Computed values

compound  space group  case  functional  cleavage energy [J/m2]
LiZnCl3  Cmc2_1  2D form, 2L  rVV10  0.2